With HSE06, we obtain for Mg5Al2Te8 (I-4m2) a theoretical smallest direct gap of 2.29 eV and a theoretical Eg^SOC of 2.06 eV. Calculations on Ca2 Ge1 Hf1 O6 (Cmc2_1) with HSE06 yield a theoretical smallest direct gap of 5.35 eV and a theoretical Eg^SOC of 5.35 eV. With HSE06, we obtain for Ge2 O7 Tl2 (Fd-3m) a theoretical smallest direct gap of 1.41 eV and a theoretical Eg^SOC of 1.34 eV. Calculations on weberite-type calcium pyroantimonate with r²SCAN yield a theoretical smallest direct gap of 3.03 eV. With HSE06, we obtain for BaZnO2 (P3121) a theoretical smallest direct gap of 3.96 eV. With HSE06, we obtain for Zn2MnO3 (Cmc21) a theoretical smallest direct gap of 1.99 eV. Calculations on Bi1 In1 Mg2 O6 (R3) with HSE06 yield a theoretical smallest direct gap of 2.66 eV and a theoretical Eg^SOC of 2.62 eV. With r2SCAN+rVV10, we obtain for Cd6 F11 Sn2 Te5 Tl5 (P-4m2) (non-spin-polarized) a theoretical smallest direct gap of 1.56 eV. As measured, LaAlO3 (R-3c) has a band gap of 5.6 eV (perovskite). With HSE06, we obtain for rhombohedral lanthanum aluminum oxide (R-3c) a theoretical smallest direct gap of 5.37 eV. With PBEsol, we obtain for Bi1 Hf2 In1 O8 (P2) a theoretical smallest direct gap of 1.49 eV. Calculations on B2F4 (P21/c) with HSE06 yield a theoretical smallest direct gap of 6.78 eV. With r²SCAN, we obtain for Al1 Ba1 Cu1 S7 Si2 (P6_1) a theoretical smallest direct gap of 1.97 eV.